First-principles data

acetic acid adsorbed on α-cristobalite SiO2(101) with 4.9 Si-CH3 per nm², associative (non-dissociative) adsorption at 0.61 nm⁻² | RPA@PBEsol//r2SCAN+rVV10 (remark: not checked against measurements) | adsorption energy (negative if bound): -0.38 eV